Q: What does RPBE on rescaled PBEsol geometries give for the solute W on the (100) surface of cubic copper (Fm3̄m) (unreconstructed vicinal (9 1̄ 1) surface, steps along [011], terrace width 11.4 Å, one W atom per 7.6 Å of step length) (remark: not checked against measurements; relaxed with another moment than this method's)?
A: The binding energy to the step (from its best terrace site to its best step site, positive if it gathers at steps) is 0.67 eV, the change in the step energy per length (on moving the W from the terrace to the step) is -86 meV/Å, the log10 of the ratio of its best step site's occupancy to its best terrace site's (dilute Boltzmann estimate at 25 °C) is 11.3, the log10 of the ratio of its best step site's occupancy to its best terrace site's (dilute Boltzmann estimate at 200 °C) is 7.1 and the log10 of the ratio of its best step site's occupancy to its best terrace site's (dilute Boltzmann estimate at 400 °C) is 5.0.